Cs3Sr2PbCl9 (space group P-3m1) | DFT-PBEsol (remark: doubtful) | hole mass (harmonic mean over directions) 1.793 m_e
TiSn3S4Te4 (space group R3m), neutral missing S atom (next to 2 Sn and 1 Ti), supercell size: 24 atoms, reference: pure elements | PET-OMAD-S (machine-learned potential) | defect formation energy 1.4 eV
Cd2SSe (space group P3m1), Bi substituting for Se, 1 in 9 | PET-OMat-S (machine-learned potential) | substitution energy 2.6 eV
LiCl (space group Immm), S dopant on a Cl site, +1.5% (110) epitaxial strain, dopant fraction 1/27 | DFT-PBEsol | computed widest gap near the Fermi level 4.883 eV | computed gap between filled and empty levels 0.213 eV; vs experimental value: undoped LiCl (phase not stated): band gap 9.4 eV (minimum gap)
rock-salt AlAs, Si dopant on an Al site, sublattice concentration 1/16 | DFT (r2SCAN) | density of states within about 0.4 eV of the Fermi level 0.323 states/eV per atom
CdHgZnTe3 (space group Imm2), (010) surface plane, 4.5 Å slab | DFT-PBE | electron affinity 3.5 eV
LiSc3 (space group Pm-3m) | PET-OMat-S (machine-learned potential) | volume 23 Å³/atom
Sr2AgAuBi2 (space group P-6m2) | DFT-PBE (remark: without LO-TO splitting) | top optical phonon 125 cm-1
Ag2O (space group Cmme), Ni dopant on an Ag site (site 1 of 2), +1.6% (110) epitaxial strain, dopant fraction 1/16 | DFT-PBEsol | net spin moment of the cell 1 μB | largest spin moment on one atom 0.743 μB
KCoMnAs2 (space group I-4m2) | DFT (LDA) | density of states within about 0.2 eV of the Fermi level 0.541 states/eV per atom | spin polarisation near the Fermi level -47.84 % | largest spin moment on one atom 1.849 μB
ordered Ge0.5Si0.5O2 (space group P-42_1m), (001) surface plane, 16.7 Å slab | DFT (LDA) (remark: doubtful: it includes the strain energy of another functional's geometry) | surface energy 3.0 J/m2
FeCoNi (space group P3m1), (11-20) surface plane, 3.7 Å slab | PET-OMat-S (machine-learned potential) | surface energy 2.4 J/m2
ordered Ta0.5Nb0.5P (space group Imm2), neutral missing Nb atom, cell size N_atoms = 32 | optB88-vdW | density of states within about 0.4 eV of the Fermi level 0.471 states/eV per atom
tetragonal LiBO2, Zn dopant on a B site, 25% Zn doping | DFT (LDA) | net spin moment of the cell 1 μB | largest spin moment on one atom 0.103 μB
orthorhombic MgGeN2 (space group Pna2_1), (010) surface plane, 16.6 Å slab | PBE+D3 | electron affinity 3.2 eV
HfGeSn4N8 (space group Pm) | DFT-PBE (remark: doubtful: it includes the strain energy of another functional's geometry) | energy of mixing from GeSn2N4 and HfSn2N4 in the P21/m structure 24.58 meV/atom
MnSb4 (space group C2/m), (110) surface, 11.8 Å film | DFT-PBE | density of states within about 0.2 eV of the Fermi level 0.539 states/eV per atom | spin polarisation near the Fermi level 0.03 % | largest spin moment on one atom 3.415 μB
BiSb5Se3Te6 (space group Cm), nanosheet, 2-layer-thick film | rVV10 | computed smallest direct gap 0.457 eV
PdNiGe2 (space group Pmn2_1), (100) surface plane, 7.0 Å slab | DFT-PBEsol | work function 4.6 eV
Te, (001) slab, thickness ≈ 10 Å, Se substituted for the outermost Te | PBE+SOC | work function 5.5 eV
TiTaNb2C4 (space group P4mm) | DFT-PBEsol | volume 11 Å³/atom
ordered In0.5Al0.5Sb (space group R3m), (11-20) surface plane, 8.9 Å slab | DFT (LDA) | ionization energy 4.9 eV
Ti2HfCN2 (space group Imm2), Nb dopant on a Ti site (site 2 of 2), sublattice concentration 1/10 | r2SCAN+rVV10 (remark: doubtful: it includes the strain energy of another functional's geometry) | substitution energy 1.2 eV
ordered Ga0.5Al0.5As (space group R3m) | DFT (r2SCAN) | volume 23 Å³/atom